Relaxed structures from a DFT study of these cases:
- atomic Cl on the Al-terminated Al3Ti(110) surface; 1.4 Cl atoms/nm²
- subsurface interstitial Cl under the Al-terminated Al3Ti(110) surface; 1.4 Cl atoms/nm²
- inward diffusion of Cl at the Al-terminated Al3Ti(110) surface; 1.4 Cl atoms/nm²
- outward diffusion of Cl at the Al-terminated Al3Ti(110) surface; 1.4 Cl atoms/nm²
- the transition state for diffusion of Cl into the Al-terminated Al3Ti(110) surface; 1.4 Cl atoms/nm²

They can include metastable forms, forms that only their symmetry keeps from distorting, and reference structures, such as a clean host or a free molecule. Many lattices were held, and may come from another functional. Learned potentials proposed many of the starting structures, and made any amorphous part.

A slab (42 Al, 1 Cl and 12 Ti atoms), relaxed in rev-vdW-DF2 with the first 18 atoms held:
55
Lattice="9.1961 0 0 -4.0263 7.6053 0 0 0 24.3" pbc="T T F"
Al 4.598 0 5.5
Al 6.992 1.268 5.5
Al 0.191 2.535 5.5
Al 2.585 3.803 5.5
Al 4.979 5.07 5.5
Al -1.823 6.338 5.5
Ti 0 0 6.854
Al 2.394 1.268 6.854
Ti 4.789 2.535 6.854
Al -2.013 3.803 6.854
Ti 0.381 5.07 6.854
Al 2.776 6.338 6.854
Al 4.598 0 8.209
Al 6.992 1.268 8.209
Al 0.191 2.535 8.209
Al 2.585 3.803 8.209
Al 4.979 5.07 8.209
Al -1.823 6.338 8.209
Ti 2.394 1.267 9.631
Al 4.791 2.53 9.565
Ti -2.012 3.803 9.631
Al 0.382 5.07 9.567
Ti 2.778 6.334 9.628
Al -4.026 7.604 9.567
Al 6.994 1.266 10.934
Al 0.188 2.533 10.941
Al 2.585 3.797 10.935
Al 4.984 5.067 10.935
Al -1.819 6.339 10.941
Al 0.573 7.603 10.934
Al 2.388 1.267 12.321
Ti 4.798 2.518 12.276
Al -2.008 3.808 12.321
Ti 0.388 5.071 12.279
Al 2.782 6.326 12.314
Ti 5.166 7.6 12.28
Al 4.606 0.001 13.636
Al 6.989 1.263 13.636
Al 2.589 3.799 13.64
Al 4.983 5.066 13.641
Al 0.186 2.531 13.65
Al -1.814 6.341 13.651
Ti 2.389 1.266 15.03
Ti -2.004 3.81 15.03
Ti 2.791 6.314 15.003
Al 4.805 2.51 15.142
Al 0.394 5.081 15.207
Al 5.16 7.603 15.207
Al 4.532 0.011 16.332
Al 7.028 1.33 16.332
Al 0.214 2.55 16.298
Al 2.603 3.788 16.295
Al 4.987 5.05 16.297
Al -1.841 6.33 16.298
Cl 5.836 0.57 18.253

A slab (42 Al, 1 Cl and 12 Ti atoms), relaxed in rev-vdW-DF2 with the first 18 atoms held:
55
Lattice="9.1961 0 0 -4.0263 7.6053 0 0 0 24.3" pbc="T T F"
Al 4.598 0 5.5
Al 6.992 1.268 5.5
Al 0.191 2.535 5.5
Al 2.585 3.803 5.5
Al 4.979 5.07 5.5
Al -1.823 6.338 5.5
Ti 0 0 6.854
Al 2.394 1.268 6.854
Ti 4.789 2.535 6.854
Al -2.013 3.803 6.854
Ti 0.381 5.07 6.854
Al 2.776 6.338 6.854
Al 4.598 0 8.209
Al 6.992 1.268 8.209
Al 0.191 2.535 8.209
Al 2.585 3.803 8.209
Al 4.979 5.07 8.209
Al -1.823 6.338 8.209
Ti 2.395 1.268 9.612
Al 4.793 2.536 9.56
Ti -2.01 3.805 9.646
Al 0.382 5.069 9.558
Ti 2.773 6.336 9.646
Al 5.167 7.603 9.561
Al 6.993 1.268 10.944
Al 0.194 2.538 10.927
Al 2.582 3.802 10.927
Al 4.98 5.07 10.944
Al -1.819 6.339 10.927
Al 0.57 7.603 10.927
Al 2.395 1.268 12.272
Ti 4.796 2.54 12.257
Ti 0.382 5.071 12.293
Ti 5.164 7.603 12.257
Al -2.012 3.804 12.352
Al 2.776 6.339 12.351
Al 4.577 0.126 13.623
Al 0.213 2.412 13.622
Al 2.676 3.716 13.622
Al -1.912 6.427 13.622
Al 6.992 1.27 13.651
Al 4.98 5.071 13.651
Cl 0.383 5.072 14.723
Ti 2.395 1.269 14.981
Al 4.883 2.587 15.143
Ti -1.85 3.891 15.111
Ti 2.613 6.253 15.11
Al 5.077 7.558 15.142
Al 6.992 1.269 16.316
Al 4.979 5.072 16.316
Al 4.52 0.178 16.354
Al 0.269 2.361 16.353
Al 2.687 3.641 16.354
Al -1.924 6.503 16.353
Al 0.38 5.072 17.113

A slab (42 Al, 1 Cl and 12 Ti atoms), relaxed in rev-vdW-DF2 with the first 18 atoms held:
55
Lattice="9.1961 0 0 -4.0263 7.6053 0 0 0 24.3" pbc="T T F"
Al 4.598 0 5.5
Al 6.992 1.268 5.5
Al 0.191 2.535 5.5
Al 2.585 3.803 5.5
Al 4.979 5.07 5.5
Al -1.823 6.338 5.5
Ti 0 0 6.854
Al 2.394 1.268 6.854
Ti 4.789 2.535 6.854
Al -2.013 3.803 6.854
Ti 0.381 5.07 6.854
Al 2.776 6.338 6.854
Al 4.598 0 8.209
Al 6.992 1.268 8.209
Al 0.191 2.535 8.209
Al 2.585 3.803 8.209
Al 4.979 5.07 8.209
Al -1.823 6.338 8.209
Ti 2.391 1.265 9.624
Al 4.787 2.541 9.586
Ti -2.009 3.804 9.644
Al 0.381 5.086 9.558
Ti 2.777 6.339 9.629
Al 5.175 7.59 9.585
Al 0.197 2.534 10.825
Al 2.578 3.807 10.947
Al -1.815 6.322 10.918
Al 0.611 7.592 10.917
Al 7.006 1.278 10.956
Al 4.964 5.079 10.95
Al 2.54 1.129 12.248
Ti 0.037 0.07 12.348
Ti 4.774 2.541 12.333
Al 7.099 3.867 12.33
Ti 0.379 5.033 12.255
Al 2.794 6.371 12.327
Cl 0.359 2.316 13.523
Al 6.889 1.263 13.674
Al 2.68 3.872 13.658
Al 4.983 5.128 13.683
Al -1.848 6.343 13.665
Al 0.563 7.59 13.653
Al 0.331 5.137 14.94
Ti 2.3 1.286 14.969
Ti 7.126 3.842 15.103
Ti 2.739 6.354 15.065
Al 4.727 2.53 15.232
Al 5.117 7.55 15.407
Al 4.527 0.015 16.342
Al 6.943 1.299 16.309
Al 2.5 3.802 16.333
Al 4.918 5.036 16.331
Al 0.139 2.587 16.356
Al -1.845 6.351 16.363
Al 0.327 5.098 17.575

A slab (42 Al, 1 Cl and 12 Ti atoms), relaxed in rev-vdW-DF2 with the first 18 atoms held:
55
Lattice="9.1961 0 0 -4.0263 7.6053 0 0 0 24.3" pbc="T T F"
Al 4.598 0 5.5
Al 6.992 1.268 5.5
Al 0.191 2.535 5.5
Al 2.585 3.803 5.5
Al 4.979 5.07 5.5
Al -1.823 6.338 5.5
Ti 0 0 6.854
Al 2.394 1.268 6.854
Ti 4.789 2.535 6.854
Al -2.013 3.803 6.854
Ti 0.381 5.07 6.854
Al 2.776 6.338 6.854
Al 4.598 0 8.209
Al 6.992 1.268 8.209
Al 0.191 2.535 8.209
Al 2.585 3.803 8.209
Al 4.979 5.07 8.209
Al -1.823 6.338 8.209
Al 9.193 0.004 9.568
Ti 2.387 1.268 9.628
Al 4.791 2.531 9.573
Ti -2.009 3.809 9.628
Al 0.38 5.074 9.568
Ti 2.778 6.334 9.625
Al 6.989 1.245 10.939
Al 0.158 2.557 10.943
Al 2.582 3.794 10.924
Al 4.988 5.068 10.924
Al -1.822 6.377 10.943
Al 0.592 7.595 10.939
Ti 0.007 0.018 12.272
Al 2.303 1.385 12.312
Ti 4.776 2.559 12.296
Al -2.059 3.944 12.312
Ti 0.362 5.074 12.272
Al 2.845 6.206 12.324
Al 4.345 0.117 13.562
Al 7.038 1.542 13.562
Al 0.211 2.576 13.677
Al 2.561 3.835 13.713
Al 4.965 5.107 13.712
Al -1.868 6.343 13.676
Cl 2.324 7.19 14.697
Ti 2.365 1.254 15.049
Ti -1.987 3.82 15.05
Al 4.776 2.558 15.111
Al 0.48 5.019 15.333
Al 5.156 7.493 15.33
Al 0.202 2.477 16.323
Al -1.784 6.295 16.322
Al 2.655 3.634 16.48
Al 5.078 4.917 16.48
Al 4.404 0.217 16.602
Al 6.918 1.55 16.604
Ti 2.781 6.326 16.8

A slab (42 Al, 1 Cl and 12 Ti atoms), relaxed in rev-vdW-DF2 with the first 18 atoms held:
55
Lattice="9.1961 0 0 -4.0263 7.6053 0 0 0 24.3" pbc="T T F"
Al 4.598 0 5.5
Al 6.992 1.268 5.5
Al 0.191 2.535 5.5
Al 2.585 3.803 5.5
Al 4.979 5.07 5.5
Al -1.823 6.338 5.5
Ti 0 0 6.854
Al 2.394 1.268 6.854
Ti 4.789 2.535 6.854
Al -2.013 3.803 6.854
Ti 0.381 5.07 6.854
Al 2.776 6.338 6.854
Al 4.598 0 8.209
Al 6.992 1.268 8.209
Al 0.191 2.535 8.209
Al 2.585 3.803 8.209
Al 4.979 5.07 8.209
Al -1.823 6.338 8.209
Al 4.784 2.688 9.529
Al 0.431 4.775 9.515
Al 9.191 0.003 9.593
Ti 2.308 1.286 9.609
Ti 2.881 6.303 9.574
Ti -1.999 3.828 9.688
Al 4.283 0.652 10.942
Al 6.975 1.313 10.957
Al 0.159 2.5 11.031
Al 2.604 3.69 11.019
Al 5.005 5.055 10.991
Al -1.877 6.355 10.987
Cl 1.175 6.365 11.124
Ti 5.116 7.568 12.326
Ti 4.773 2.576 12.428
Al 7.142 3.745 12.41
Al 2.284 1.27 12.473
Ti 0.297 4.877 12.604
Al 3.025 5.998 12.553
Al 6.916 1.165 13.672
Al -1.838 6.324 13.729
Al 4.515 0.014 13.816
Al 0.11 2.419 13.787
Al 2.546 3.707 13.823
Al 5.043 4.979 13.829
Ti 7.15 3.76 15.144
Ti 2.331 1.235 15.196
Ti 2.702 6.28 15.175
Al 5.106 7.55 15.279
Al 4.738 2.498 15.352
Al 0.325 5.031 15.434
Al 6.938 1.216 16.353
Al 0.128 2.477 16.432
Al -1.895 6.312 16.407
Al 2.54 3.758 16.463
Al 4.928 5.035 16.456
Al 0.5 7.577 16.454

A slab (42 Al, 1 Cl and 12 Ti atoms), relaxed in rev-vdW-DF2 with the first 18 atoms held:
55
Lattice="9.1961 0 0 -4.0263 7.6053 0 0 0 24.3" pbc="T T F"
Al 4.598 0 5.5
Al 6.992 1.268 5.5
Al 0.191 2.535 5.5
Al 2.585 3.803 5.5
Al 4.979 5.07 5.5
Al -1.823 6.338 5.5
Ti 0 0 6.854
Al 2.394 1.268 6.854
Ti 4.789 2.535 6.854
Al -2.013 3.803 6.854
Ti 0.381 5.07 6.854
Al 2.776 6.338 6.854
Al 4.598 0 8.209
Al 6.992 1.268 8.209
Al 0.191 2.535 8.209
Al 2.585 3.803 8.209
Al 4.979 5.07 8.209
Al -1.823 6.338 8.209
Al 9.145 0.052 9.576
Al 4.774 2.606 9.576
Al 0.395 5.044 9.613
Ti 2.395 1.265 9.662
Ti -2.012 3.8 9.652
Ti 2.777 6.334 9.651
Al 4.657 0.156 10.833
Al -1.988 6.374 10.832
Al 0.178 2.534 10.925
Al 2.591 3.81 10.925
Al 7.022 1.252 10.988
Al 4.973 5.035 10.989
Cl -0.047 5.876 12.349
Al 2.403 1.245 12.355
Ti 4.783 2.503 12.354
Al -1.947 3.743 12.402
Al 2.783 6.245 12.4
Ti -4.002 7.589 12.354
Al 7.044 1.23 13.7
Al 0.211 2.436 13.688
Al 2.648 3.727 13.688
Al 4.973 5.003 13.701
Al 4.663 0.227 13.864
Al -2.053 6.408 13.861
Ti 0.386 5.048 14.506
Ti 2.403 1.242 15.083
Ti -1.977 3.821 15.208
Ti 2.73 6.313 15.208
Al 9.142 0.02 15.314
Al 4.794 2.587 15.314
Al 6.963 1.285 16.364
Al 0.209 2.529 16.372
Al 2.572 3.78 16.372
Al 4.973 5.1 16.364
Al -1.804 6.353 16.468
Al 0.539 7.597 16.472
Al 0.384 5.056 17.223
